Calculated properties

DFT-r2SCAN gives Ba2CGe2Ru2 in C2/m a reflectivity (450 nm) of 40 %, a reflectivity (550 nm) of 38 %, a reflectivity (633 nm) of 38 % and a reflectivity (650 nm) of 38 %.
DFT-r2SCAN predicts that Ag5La3Zn6 in Immm has a reflectivity (450 nm) of 60 %, a reflectivity (550 nm) of 65 %, a reflectivity (633 nm) of 68 % and a reflectivity (650 nm) of 67 %.
DFT-r2SCAN gives B2PRu5Zr2 in P4/mbm a reflectivity (450 nm) of 50 %, a reflectivity (550 nm) of 52 %, a reflectivity (633 nm) of 52 % and a reflectivity (650 nm) of 52 %.
DFT-r2SCAN gives ZrCrB2 in Amm2 a reflectivity (450 nm) of 46 %, a reflectivity (550 nm) of 54 %, a reflectivity (633 nm) of 56 % and a reflectivity (650 nm) of 57 %.
DFT-r2SCAN gives AgAuBaSr in F-43m a reflectivity (450 nm) of 45 %, a reflectivity (550 nm) of 31 %, a reflectivity (633 nm) of 34 % and a reflectivity (650 nm) of 37 %.
DFT-r2SCAN predicts that H4NiRa in Cmcm has a reflectivity (450 nm) of 31 %, a reflectivity (550 nm) of 29 %, a reflectivity (633 nm) of 29 % and a reflectivity (650 nm) of 28 %.
DFT-r2SCAN gives AgAl2Ca5 in I4/mcm a reflectivity (450 nm) of 69 %, a reflectivity (550 nm) of 72 %, a reflectivity (633 nm) of 70 % and a reflectivity (650 nm) of 69 %.
DFT-r2SCAN gives Ga4Mg2Sr in Immm a reflectivity (450 nm) of 53 %, a reflectivity (550 nm) of 52 %, a reflectivity (633 nm) of 50 % and a reflectivity (650 nm) of 49 %.
DFT-r2SCAN predicts that GeN2Sr2 in P4_2/mbc has a reflectivity (450 nm) of 25 %, a reflectivity (550 nm) of 21 %, a reflectivity (633 nm) of 20 % and a reflectivity (650 nm) of 20 %.
DFT-r2SCAN gives Ag8As in I4/mmm a reflectivity (450 nm) of 66 %, a reflectivity (550 nm) of 69 %, a reflectivity (633 nm) of 73 % and a reflectivity (650 nm) of 73 %.
DFT-r2SCAN predicts that Al2Ir3Sc in P4/mmm has a reflectivity (450 nm) of 43 %, a reflectivity (550 nm) of 45 %, a reflectivity (633 nm) of 50 % and a reflectivity (650 nm) of 50 %.
DFT-r2SCAN predicts that HfSiZr in P-62m has a reflectivity (450 nm) of 40 %, a reflectivity (550 nm) of 61 %, a reflectivity (633 nm) of 61 % and a reflectivity (650 nm) of 60 %.